Simulation summary

crystal, space group, system, method, remark, surface energy [J/m²], expt.
orthorhombic LiNb2O5(010), Pmmn, slab thickness = 18.2 Å, DFT (PBEsol), -, 0.83, -
cubic PdRu3(111), Pm-3m, slab thickness = 4.4 Å, DFT (PBE), doubtful: it includes the strain energy of another functional's geometry, 1.89, -
Ga2AlP2As, I-4m2, "(100) surface, 7.8 Å film", revPBE, doubtful: it includes the strain energy of another functional's geometry, 0.62, -
monoclinic ordered Ga0.4Al0.6As0.4Sb0.6(010), Cm, slab thickness = 6.4 Å, PET-OMAD-S (machine-learned potential), -, 0.61, -
tetragonal ordered AlP0.4As0.6(100), I-4m2, slab thickness = 5.9 Å, DFT (LDA), doubtful: it includes the strain energy of another functional's geometry, 1.05, -
tetragonal ordered Ge0.5Si0.5O2(001), P-421m, slab thickness = 11.2 Å, DFT (LDA), doubtful: it includes the strain energy of another functional's geometry, 2.95, -
cubic dinickel silicide(110), Fm-3m, slab thickness = 9.4 Å, DFT (PBEsol), doubtful: it includes the strain energy of another functional's geometry, 1.82, -
bcc potassium metal(110), -, slab thickness = 14.8 Å, MACE-MPA-0 (machine-learned potential), -, 0.06, K (Im-3m): mean surface energy 0.12 J/m²
HfCoNiSi2, C2/m, "(010) surface, 5.5 Å film", DFT (r2SCAN), -, 2.57, -
trigonal Si2CGe(11-20), P3m1, slab thickness = 5.1 Å, DFT (LDA), doubtful: it includes the strain energy of another functional's geometry, 0.84, -
cubic potassium antimonide(110), Fm-3m, slab thickness = 14.5 Å, DFT (LDA), -, 0.34, -
YTaO4, P21, "(100) surface, 15.3 Å film", MACE-MPA-0 (machine-learned potential), -, 0.94, -